According to r2SCAN molecular dynamics, the recoil ejection of Al from the surface of initially bare Al(110), then modified (added Cl: 4.4 per nm²) (kick along the outward normal to the Al atom, which has 7 Al-Al and 2 Al-Cl bonds to the surface and lies 2.12 Å below the highest atom, 0.90 nm² cell at 0 K, one trajectory after a recoil of 10.26 eV) has a normal kinetic energy of the Al atom at 6.36 fs of 9.42 eV, a normal kinetic energy of the Al atom at 13.4 fs of 6.27 eV, a normal kinetic energy of the Al atom at 21.08 fs of 3.14 eV, a normal kinetic energy of the Al atom at 34.41 fs of 1.51 eV, a normal kinetic energy of the Al atom at 50.57 fs of 1.19 eV and a normal kinetic energy of the Al atom at 68.32 fs of 1.14 eV.